DFT results

formula, space group, system, functional, remark, result
GaAs, F-43m, "W migration by the interstitial mechanism, zinc-blende, charge +2, unpaired electrons: 2", r²SCAN, "The search reached its limit of time before it had tried every likely hop, so a lower path is likelier than usual; If the spin changes on the way, to 4 unpaired electrons, the barrier in r2SCAN could be as low as 1.17 eV; If the spin changes on the way, to 4 unpaired electrons, the barrier in HSE06 could be as low as 1.24 eV", migration barrier for 3D diffusion 1.38 eV
KTbS2, R-3m, N on S's site, r2SCAN+rVV10 with HSE06 band edges, -, unpaired electron number in the q = +2 state 1; unpaired electron number in the q = +1 state 0.00; unpaired electron number in the q = 0 state 1; unpaired electron number in the q = -1 state 0.00
Y2.167In3.833WO12, R-3, random substitutional alloy, r²SCAN, -, mean atomic volume 12.8 Å³/atom
Y2Ni2In, Cmmm, "(010) surface, ending in Y over Ni", r²SCAN, -, WF 2.81 eV
tetragonal Al2 Zr3, P42/mnm, "(001) surface plane, Al-terminated, with Zr beneath and, on the other side, terminated by 2 Zr, with Al beneath", r²SCAN, -, average surface formation energy 1.92 J m⁻²; mean direction-averaged surface stress (tensile positive) 1.7 N/m
triclinic Ca4 O11 Ti4, P1, "(001) surface plane, O-terminated, with 2 Ti beneath and, on the other side, terminated by 2 O, with 2 Ca beneath", r²SCAN, -, average surface formation energy 1.10 J m⁻²; mean direction-averaged surface stress (tensile positive) 0.7 N/m
Sc2Mg2PtAuZn2, P-4m2, "(001) surface, ending in AuZn over ScMg", r²SCAN, -, WF 4.28 eV
trigonal platinum(IV) selenide (PtSe2), P-3m1, -, r2SCAN+rVV10, -, E_exf per unit area 22.1 meV/Å^2; energy per atom required to isolate a layer from the bulk 89 meV/atom; ionization potential of the 2D sheet 5.96 eV
rhombohedral Br2 F1 Np1, R3m, -, r2SCAN+rVV10, -, E_form -2.71 eV per atom
rhombohedral samarium oxide fluoride, -, C dopant on an O site, r2SCAN with HSE06 band edges, further charges may be stable; 4f levels left out, (+4/+2) level relative to the valence band maximum 2.46 eV; (+4/+2) level's depth below the conduction band minimum 3.78 eV; (+2/0) level relative to the valence band maximum 3.07 eV; (+2/0) level's depth below the conduction band minimum 3.17 eV; (0/−1) level relative to the valence band maximum 3.33 eV; (0/−1) level's depth below the conduction band minimum 2.91 eV
monoclinic O7 Pb1 Ti3, P21/m, "(101) surface plane, O-terminated, with Ti beneath", r²SCAN, -, surface energy σ 0.74 J m⁻²
monoclinic O5 Ta1 V1, P21/c, Ta self-interstitial, r2SCAN with HSE06 band edges, further charges may be stable, unpaired electron number in the q = +5 state 0.00; unpaired electron number in the q = +4 state 1
C15 HfW2, Fd-3m, "(111) surface plane, W-terminated, with Hf beneath", r²SCAN, -, WF 3.25 eV
rhombohedral Ag2 Nb4 O11, R-3c, "(10-14) surface plane, O-terminated, with Ag beneath, from the bulk band edges", r²SCAN, -, electron affinity (EA) 4.09 eV
orthorhombic Ca2 Se3 Sn1, Immm, "(001) surface plane, terminated by half a layer of SnSe, with CaSe beneath", r2SCAN+rVV10, -, E − E_VBM of occupied surface states 0.34 eV; average surface stress (fxx + fyy)/2 (positive in tension) 0.3 N/m
BaSn0.2Zr0.8(PO4)2, C2/m, random alloy, HSE, -, "band gap from the valence band maximum to the conduction band edge near k = (0.28, 0, −0.18) 6.27 eV; bandgap to the lowest conduction state at the zone-edge wave vector (0, 0, 0.5) 6.29 eV"
cubic scandium sesquioxide, Ia-3, "(111) surface plane, terminated by 3 O, with 3 O and 3 O beneath, from the bulk band edges", HSE, -, VBM depth below vacuum 7.46 eV
monoclinic zirconium(IV) oxide, P21/c, pair made of a Mg dopant on a Zr site and a Nb dopant on a Zr site, HSE, shallow levels aren't counted, min. stable charge state -3 e
gamma-InSe, R3m, "I on Se's site, site 3a at 0 0 0.28", HSE, -, (+1/0) level relative to the valence band maximum 1.13 eV; (+1/0) level's depth below the conduction band minimum 0.02 eV
alpha-quartz silicon(IV) oxide, P3221, pair made of a Hf dopant on a Si site and an O vacancy defect, r²SCAN, Hf_Si–v_O(+2) may not be converged, Eb for Hf_Si (q = 0) + Vac_O (q = +2) ⇌ (Hf_Si-Vac_O) (q = +2) (positive means attraction) 1.62 eV
HfSi2O6, C2/c, "(100) surface, ending in 2 O over Si and O, from the bulk band edges", r²SCAN, -, VBM depth below vacuum 8.77 eV
triclinic In2 Se1 Te3 Zn1, P1, "Zn vacancy defect, defect formation energy minimized over growth conditions", r2SCAN+rVV10 with HSE06 band edges, further charges may be stable, "defect formation energy ΔHD,q (q = 0, EF = EV) 1.64 eV; defect formation energy ΔHD,q (q = -1, EF = EV) 1.71 eV; defect formation energy ΔHD,q (q = -2, EF = EV) 2.56 eV"
Ti2Pt2GaSb, I-42d, "(112) surface, ending in Ti over Ti and 2 Pt, from the bulk band edges", r²SCAN, -, VBM depth below vacuum 3.87 eV
BaBiO(BO3), Pnma, "(100) surface, ending in BiO3B over O, from the bulk band edges", r²SCAN, -, electron affinity (EA) 2.46 eV